Calculated properties

compound; space group; system; method; remark; result
wurtzite ZnO; -; zinc-site tin, q = +2, w/o free-carrier scattering, directional avg.; r²SCAN + T-matrix and Boltzmann transport; "this method missed its lab check on dopants that give free carriers; the defect's scattering is probably a little low; the change in the bonds probably reaches beyond the atoms calculated"; "lattice thermal conductivity at 300 K (1e17 defects/cm³) 48.1 W/(m K); lattice thermal conductivity at 300 K (1e18 defects/cm³) 47.7 W/(m K); lattice thermal conductivity at 300 K (1e19 defects/cm³) 45.1 W/(m K); lattice thermal conductivity at 300 K (1e20 defects/cm³) 32.7 W/(m K); lattice thermal conductivity at 300 K (1e21 defects/cm³) 13.7 W/(m K)"
3C-SiC; F-43m; B on Si's site, charge -1, no free-carrier scattering, 1e20 defects/cm³; PBEsol (partly with r²SCAN force constants) + T-matrix and Boltzmann transport; "the same calculation in r2SCAN missed its lab check on dopants that give free carriers; the defect's scattering is probably a little low"; "lattice thermal conductivity at 300 K (free paths limited by boundaries to 20 nm) 33.5 W/(m K); lattice thermal conductivity at 300 K (free paths limited by boundaries to 100 nm) 91.8 W/(m K); lattice thermal conductivity at 300 K (free paths limited by boundaries to 1000 nm) 214 W/(m K)"
BN; F-43m, No. 216; zinc interstitial, charge +2, defect conc. 1E20 cm-3, w/o free-carrier scattering; r²SCAN + T-matrix and Boltzmann transport; "this method missed its lab check on dopants that give free carriers; the defect's scattering is probably a little low"; "lattice thermal conductivity at 300 K (free paths limited by boundaries to 20 nm) 48.2 W/(m K); lattice thermal conductivity at 300 K (free paths limited by boundaries to 100 nm) 100 W/(m K); lattice thermal conductivity at 300 K (free paths limited by boundaries to 1000 nm) 155 W/(m K)"
alpha-Ge; -; substitutional tungsten, neutral charge state, spin moment 2 μB, defect density 1×10²⁰ cm⁻³; HSE06 (partly with r²SCAN force constants) + T-matrix and Boltzmann transport; "the same calculation in r2SCAN missed its lab check; leaves out scattering by the defect's spin or reorientation; from a small supercell, whose images affect the defect strongly"; "lattice thermal conductivity at 300 K (free paths limited by boundaries to 20 nm) 6.71 W/(m K); lattice thermal conductivity at 300 K (free paths limited by boundaries to 100 nm) 12.5 W/(m K); lattice thermal conductivity at 300 K (free paths limited by boundaries to 1000 nm) 20.6 W/(m K)"
cubic BAs; F-43m; Si on As's site, charge -1, no free-carrier scattering, 1e20 defects/cm³; PBEsol (partly with r²SCAN force constants) + T-matrix and Boltzmann transport; the same calculation in r2SCAN missed its lab check on dopants that give free carriers; "lattice thermal conductivity at 300 K (free paths limited by boundaries to 20 nm) 20.0 W/(m K); lattice thermal conductivity at 300 K (free paths limited by boundaries to 100 nm) 61.4 W/(m K); lattice thermal conductivity at 300 K (free paths limited by boundaries to 1000 nm) 152 W/(m K)"
C; Fd-3m; Mg on C's site, charge -2, no free-carrier scattering, 1e20 defects/cm³; r²SCAN + T-matrix and Boltzmann transport; this method missed its lab check on dopants that give free carriers; "lattice thermal conductivity at 300 K (with only the defect's mass change) 1210 W/(m K); lattice thermal conductivity at 300 K (with only the defect's force-constant change) 712 W/(m K)"
MgO; Fm-3m; K on Mg's site, charge -1, no free-carrier scattering; HSE06 (partly with r²SCAN force constants) + T-matrix and Boltzmann transport; "the same calculation in r2SCAN missed its lab check on dopants that give free carriers; the defect's scattering is probably a little low"; "lattice thermal conductivity at 300 K (1e17 defects/cm³) 54.8 W/(m K); lattice thermal conductivity at 300 K (1e18 defects/cm³) 54.7 W/(m K); lattice thermal conductivity at 300 K (1e19 defects/cm³) 53.0 W/(m K); lattice thermal conductivity at 300 K (1e20 defects/cm³) 43.6 W/(m K); lattice thermal conductivity at 300 K (1e21 defects/cm³) 24.5 W/(m K)"
w-AlN; -; aluminum-site phosphorus, charge state +2, free-carrier scattering neglected, defect concentration 1 × 10²⁰ cm⁻³, directionally averaged; r²SCAN + T-matrix and Boltzmann transport; "this method missed its lab check on dopants that give free carriers; the defect's scattering is probably a little low"; "lattice thermal conductivity at 300 K (free paths limited by boundaries to 20 nm) 31.6 W/(m K); lattice thermal conductivity at 300 K (free paths limited by boundaries to 100 nm) 77.5 W/(m K); lattice thermal conductivity at 300 K (free paths limited by boundaries to 1000 nm) 162 W/(m K)"